{"formula": "SiO2(101) (α-cristobalite, single SiOH: 4.9 nm⁻²)", "case": "O atom (in C4H8O; bonded to C, and to Si of the surface) of reacted butanal (turned into C4H9O2 (with OH from the slab, on Si)), adsorbed at a surface density of 0.61 × 10¹⁴ per cm²", "xc": "r²SCAN+rVV10", "remark": "other products may be lower", "bonded O–C distance [Å]": 1.42, "adsorbate–surface O–Si bond length [Å]": 1.61, "height above the topmost non-hydrogen atom of the adsorbate-free surface [Å]": -0.5}
{"formula": "the reaction CH3CH2OH* + O* → CH3CH2O* + OH* on W(110)", "xc": "RPBE//rev-vdW-DF2", "remark": "a lower minimum lies just before the saddle", "E_TS − E_IS, with the reactants adsorbed separately as the initial state [eV]": 0.47}
{"formula": "one Pd atom on free-standing single-layer 1H-MoS2 with a lone substitutional Nb on one Mo position", "case": "as adsorbed", "xc": "r²SCAN+rVV10", "q_Bader(Pd) [e]": 0.24, "site-projected moment of Pd (Hirshfeld scheme) [μB]": 0.21, "total magnetic moment [μB]": 1, "minimum Pd–S distance [Å]": 2.35, "minimum Pd–Nb distance [Å]": 2.82}
{"formula": "InGaZnO4", "sg": "P2/m, monoclinic", "case": "Sn–vacancy complex (SnIn–VGa), Ga and Zn ordered in rows, charge -1, spin 1/2, on the In site with 6 O at a mean 2.19 Å, about C1 symmetry, nucleus: Zn with 4 O at 1.94 to 2.00 Å, 1.97 Å from the atom with the most spin", "xc": "DD-PBE0 on HSE06 geometries", "remark": "the isotropic part lacks core polarization", "⁶⁷Zn Fermi contact parameter a [MHz]": -17.7, "⁶⁷Zn anisotropic hyperfine constant b (A∥ = a + 2b) [MHz]": -1.84}
{"formula": "HfO2", "sg": "P21/c, monoclinic", "case": "baddeleyite, a < b < c, β = 100°, uniaxial strain perpendicular to (100), transverse lattice vectors fixed", "xc": "DFT-r2SCAN", "remark": "not checked against measurements; in r2SCAN an instability sets in before the peak", "theoretical strength as a fraction of the constrained modulus": 0.096}
{"formula": "β-Si3N4(0001) with 6.0 NH2/nm² and 6.0 NH/nm²", "case": "band of the wag of NH2 bonded to two Si (one mode per cell) at the reacting site after the step N-MoF5* + N2H4 → N-MoF4(NHNH2)* + HF (earlier: MoF6 binds at N-H and loses F as HF; one surface proton had also moved), computational cell 1.5 nm² in area", "xc": "r²SCAN+rVV10", "remark": "not checked against measurements; the product may have lower forms", "out-of-plane IR intensity per cell [km/mol]": 8.0}
{"formula": "reactant-side complex (gas-phase ligand exchange, RhCl(CO)2 + Si2H6 → RhH(CO)2 + SiH3SiH2Cl)", "case": "S = 0", "xc": "ωB97X-D3(BJ)", "Rh–Cl distance (bond broken in the reaction) [Å]": 2.32, "Rh-Cl Mayer bond order (bond broken by the reaction)": 0.92, "Si–H distance (bond broken in the reaction) [Å]": 1.91, "Si-H Mayer bond order (bond broken by the reaction)": 0.28, "Rh–H distance (bond formed in the reaction) [Å]": 1.59, "Mayer bond order of the Rh–H bond formed in the reaction": 0.68}
{"formula": "isolated neutral Cr–Mo atom pair", "case": "lowest electronic state found, unrestricted calculation", "xc": "scalar-relativistic r²SCAN", "2M_S at R = 0.25 Å": 0.00, "2M_S at R = 0.3 Å": 2, "2M_S at R = 0.35 Å": 2, "2M_S at R = 0.4 Å": 2, "2M_S at R = 0.45 Å": 2, "2M_S at R = 0.6 Å": 2}
{"formula": "wurtzite GaN", "case": "Na atom occupying a Ga lattice site (NaGa), q = -2", "xc": "DFT-r2SCAN", "minimum principal value of the onsite force-constant tensor Φ_ii of the sodium atom [eV/Å²]": 7.9, "Na self-force constant in the principal direction of intermediate stiffness [eV/Å²]": 9.1, "on-site spring constant k_max of sodium in the direction of greatest stiffness [eV/Å²]": 9.1}
{"formula": "interstitial H near the interface of Al2O3 on As-terminated In0.5Ga0.5As(001)", "case": "9.2 Å into the In0.5Ga0.5As from interface 1, the upper As-terminated (001) face of In0.5Ga0.5As against Al2O3, bonded to 1 As + 1 In at charge +1, bonded to 1 Ga at charge -1, Fermi level at the VBM of In0.5Ga0.5As, against H2 molecules", "xc": "DFT-HSE06", "remark": "one site in one model; its depth differs with its charge; not checked against measurements", "formation energy, charge state -1 [eV]": 2.19}
{"formula": "fluorinated α-Al2O3(0001) with 15.3 F/nm²", "case": "reaction Al(NMe2)2* + F* → Al vacancy + AlF(NMe2)2(g) at a top Al atom (originally bonded to 3 O and 3 F), periodic surface cell, 1.37 nm² in area", "xc": "ωB97M-V//r²SCAN+rVV10", "remark": "not checked against measurements; a state may be metastable", "desorption energy of the volatile etch product [eV]": 2.20}
{"formula": "gas-phase reaction SnCl3(OtBu) → SnCl3(OH) + Me2C=CH2", "xc": "ωB97M-V//PBE0-D3(BJ)", "remark": "not checked against measurements", "enthalpy change of the reaction at 298 K [kJ mol⁻¹]": 68.2, "ΔG_r at 298 K and 1 bar [kJ mol⁻¹]": 9, "ΔG_r at 500 K and 1 bar [kJ mol⁻¹]": -32, "ΔG_r at 700 K and 1 bar [kJ mol⁻¹]": -73}
{"formula": "fcc Rh(111)/F (12.4 atoms/nm²)/fcc Rh(111) interface", "case": "bottom to top, close-packed rows parallel, leads twinned", "xc": "PBEsol + Landauer transport", "remark": "the same calculation in r2SCAN missed its lab check on sharp joins of pure metals; an idealized interface", "AR [fΩ m²]": 0.924, "mean electron reflection probability [%]": 66.7, "Landauer G/A [×10¹⁵ S/m²]": 0.7216}
{"formula": "HF adsorbed on the Si-terminated (10-11) surface of hexagonal MoSi2", "xc": "rev-vdW-DF2", "d_F–H of the adsorbed species [Å]": 0.95}
{"formula": "rock-salt MgO", "case": "Se atom occupying an O lattice site (SeO)", "xc": "DFT-HSE06", "remark": "a further charge may be stable", "lowest stable charge state [e]": 0.00}
{"formula": "zinc-blende GeSi", "case": "Au atom occupying a Ge lattice site (AuGe), ordered model, q = -1, n_def = 1×10²⁰ cm⁻³, without phonon-carrier scattering", "xc": "HSE06 (partly with r²SCAN force constants) + T-matrix and Boltzmann transport", "remark": "the same calculation in r2SCAN missed its lab check on dopants that give free carriers; rough, as its electronic state depends on the k-points; the real, disordered material conducts heat much less well; the force constants are rough", "LTC at 300 K with the defect modelled solely by its mass difference ΔM [W/(m K)]": 48.8, "κ_L (300 K, defect IFC perturbation only) [W/(m K)]": 34.4}
{"formula": "V_O near the interface of orthorhombic Hf0.5Zr0.5O2 with its (100) face on amorphous SiO2", "case": "within a-SiO2, 3.0 Å beyond interface 1, first shell of 2 Si", "xc": "DFT-HSE06", "remark": "one site in one model; a metastable level; this method missed its lab check", "(+2/+1) charge transition level above the VBM of orthorhombic Hf0.5Zr0.5O2 [eV]": 2.83, "transition level below conduction band of orthorhombic Hf0.5Zr0.5O2 (+2/+1) [eV]": 2.74, "trap energy E_T − E_V for the +2/+1 transition, with respect to the a-SiO2 valence band [eV]": 3.32, "E_CBM(a-SiO2) − ε(+2/+1) [eV]": 4.15, "(+1/0) charge transition level above the VBM of orthorhombic Hf0.5Zr0.5O2 [eV]": 1.89, "transition level below conduction band of orthorhombic Hf0.5Zr0.5O2 (+1/0) [eV]": 3.68}
{"formula": "amorphous InGaZnO_x (In/Ga/Zn molar ratio 4/2/3)", "case": "H atom (of a hydroxyl; nearest O at 0.995 and 1.82 Å; its O has In at 2.23 Å (which has 5 O), In at 2.26 Å (6 O), In at 2.31 Å (5 O)) at interstitial H (charge +1; as a hydroxyl; nearest metals In at 2.6 Å, In at 2.6 Å, In at 2.7 Å, Ga at 2.8 Å and In at 3.0 Å)", "xc": "DFT-r2SCAN", "remark": "such values missed their lab check, which had only other elements; a learned potential made the glass", "electric quadrupole coupling constant C_Q of the ²H nucleus [MHz]": 0.207, "electric-field-gradient (EFG) asymmetry η": 0.06}
{"formula": "CuAl2", "sg": "I4/mcm, tetragonal", "case": "unsupported (110) film with a thickness of 0.57 nm, made, 5-layer slab, Al-terminated on both sides, outermost Al–Al interlayer spacing 1.35 Å before relaxation, ordered N adlayer on the top surface at 4.9 atoms/nm², transport along [001] at 300 K", "xc": "DFT-r2SCAN", "remark": "not checked against measurements", "ballistic electrical conductance per unit transverse length [G₀/nm]": 4.20, "Sharvin conductance per unit cross section G_Sh/A [×10¹⁵ S/m²]": 0.576, "ballistic conductance per unit area relative to bulk": 0.517, "ratio of electrical conductivity to that of the bulk for a common constant relaxation time": 0.216, "ballistic conductance normalized to the clean-film value in the same crystallographic direction": 0.647}
{"formula": "monoclinic Ga2O3", "case": "Fe atom occupying a Ga lattice site (FeGa), octahedral Ga site, charge +2, 3 unpaired electrons, no free-carrier scattering, 1e20 defects/cm³", "xc": "PBEsol (partly with r²SCAN force constants) + T-matrix and Boltzmann transport", "remark": "the same calculation in r2SCAN missed its lab check on dopants that give free carriers; the defect's scattering is probably a little low; leaves out scattering by the defect's spin or reorientation; the change in the bonds probably reaches beyond the atoms calculated; the longest shear waves are probably too slow; sensitive to a small gap between the defect's levels", "mode-averaged phonon-defect scattering rate at ν = 1 THz [ns⁻¹]": 0.66}
{"formula": "first transition structure in the reaction where HCl cleaves the Si–N bond of Si(NHSiH3)3–NH2 (a molecular model of silicon nitride) in water", "case": "3 further explicit waters, etchant at 1 mol/L, its parts already together, associative path; at this point: Si-Cl forms", "xc": "ωB97M-V/SMD//B3LYP-D4", "WBI(Si–N_leaving)": 0.50, "central Si atomic charge (IAO) [e]": 1.69, "IAO atomic charge on the departing N atom [e]": -0.76, "forming-bond Si–Cl Wiberg index": 0.22}
{"formula": "Si2ON2", "sg": "Cmc21", "case": "Be on Si's site, with the pure elements as reservoirs", "xc": "DFT-HSE06", "remark": "not checked against measurements", "defect formation enthalpy with the Fermi energy at midgap [eV]": 1.86, "defect charge state q (E_F at midgap) [e]": -2, "formation energy in the 0 charge state with the Fermi level at the valence band maximum [eV]": 5.10, "formation energy in the -1 charge state with the Fermi level at the valence band maximum [eV]": 6.46, "formation energy in the -2 charge state with the Fermi level at the valence band maximum [eV]": 8.46}
{"formula": "4H-SiC", "sg": "P63mc", "case": "interstitial Pt, in its lowest form at each charge", "xc": "DFT-HSE06", "remark": "it may have changed its form; not checked against measurements", "ε(+1/0) − E_VBM at +2% biaxial (001) strain [eV]": 0.821}
{"formula": "gaseous TiF(OH)2", "case": "name: fluorodihydroxotitanium", "xc": "ωB97X-D3(BJ)", "energy of zero-point vibrations [eV]": 0.733, "lowest harmonic vibrational wavenumber [cm⁻¹]": 104, "highest normal-mode frequency (harmonic) [cm⁻¹]": 4009}
{"formula": "Te on S's site in free-standing monolayer 1T-ZrS2", "xc": "DFT-HSE06", "remark": "one charge is never the lowest in HSE06 (negative U); such values missed their lab check", "E(1+/2+) - E_VBM [eV]": 0.49, "E_CBM - E(1+/2+) [eV]": 1.57, "(+2/+1) charge transition level relative to the vacuum level [eV]": -6.62, "E(0/1+) - E_VBM [eV]": 0.25, "E_CBM - E(0/1+) [eV]": 1.80, "(+1/0) charge transition level relative to the vacuum level [eV]": -6.85}
{"formula": "a-Al2O3 between two W(110) contacts (6.2 extra O/nm²)", "case": "Al atom (bonded to 3 O at 1.76 to 1.79 Å and 1 W at 2.81 Å; 3.3 Å from the defect's centre; 2.6 Å into the amorphous Al2O3 from the electrode's outer plane) at Cl on O's site (1.8 Å into the amorphous Al2O3 from the electrode's outer plane) in a stack", "xc": "LAK ΔSCF on r²SCAN geometries", "remark": "atoms' shifts narrowly missed their lab check; one small model of the interface; the stack has a lower, rebuilt form; includes a wider rearrangement of the stack; atoms move off their sites; the frozen core made Al's shifts 12% off in test molecules", "defect-induced shift in the Al 2p binding energy of the same atom [eV]": -1.56}
{"formula": "clean (0001) surface of ruthenium", "case": "reaction HfCp(NMe2)3 → C11H22HfN3* + H* (by C-H scission; HfCp(NMe2)3 = (cyclopentadienyl)tris(dimethylamido)hafnium) at a full inhibitor layer of acetic acid (bound by AcOH → C2H3O2* + ½ H2; 7.6 per nm²), less one molecule per cell,, 1.57 nm² of surface per supercell", "xc": "rev-vdW-DF2//r²SCAN+rVV10", "remark": "not checked against measurements", "ΔE‡ relative to the separated reactants [eV]": 1.03, "transition-state energy relative to the adsorbed state [eV]": 1.57, "ΔE_TS = E_TS(with inhibitor) − E_TS(without inhibitor), best site on each surface [eV]": 3.37}
{"formula": "single Al atom on S-deficient freestanding monolayer 1T-SnS2, with a closest pair of S atoms removed from the top and bottom surfaces", "xc": "rev-vdW-DF2 on r²SCAN+rVV10 geometries", "remark": "not checked against measurements; a trap on the path costs more to leave", "permeation barrier across the sheet, referenced to the landing site [eV]": 1.51}
{"formula": "gas-phase reaction Ti(NEt2)4 + SiH4 → TiH(NEt2)3 + SiH3(NEt2)", "xc": "r²SCAN-D4//PBE0-D3(BJ)", "remark": "not checked against measurements", "enthalpy change of the reaction at 298 K [kJ mol⁻¹]": 53.1}
{"formula": "gallium zinc oxide (amorphous, 5 Ga per 1 Zn)", "case": "O atom (bonded to 2 Ga and 1 Zn; 3.87 Å from the defect) at an O vacancy (charge 0; the missing O was bonded to 3 Ga; nearest metals Ga at 1.6 Å, Ga at 1.6 Å, Ga at 2.3 Å, Ga at 3.3 Å and Ga at 3.7 Å)", "xc": "HSE06 on r²SCAN geometries", "remark": "such values missed their lab check; a learned potential made the glass", "¹⁷O quadrupolar coupling constant C_Q [MHz]": 4.37}
{"formula": "silicon oxidation by aqueous H2O2 in the cluster approximation (Si-Si bond of SiH(SiH3)2-SiH3)", "case": "3 additional explicit water molecules, 1 M etchant, stepwise oxidation", "xc": "ωB97M-V/C-PCM//B3LYP-D4", "remark": "this method missed its lab check", "largest free energy barrier at 25 °C measured from the reactants or any preceding minimum [kJ mol⁻¹]": 139.4, "common logarithm of the transition-state theory (TST) rate per bond per second in 1 molar etchant at 25 °C": -11.6}
{"formula": "F/Si(100) at a coverage of 3.4 nm⁻² (substrate initially bare with p(2×2) buckled dimers)", "case": "recoil ejection of SiF from the surface, whole SiF group kicked along the outward surface normal, 3 Si–Si bonds to the surface, group's Si atom 1.52 Å below the topmost atom, 1.18 nm² cell, 0 K", "xc": "DFT-r2SCAN", "remark": "Bader's method divides the host's own bonds unreliably", "net atomic charge from Bader analysis of the Si atom about to be kicked [e]": 0.78, "mean Bader charge on the bonded Si neighbors before the kick [e]": 0.29}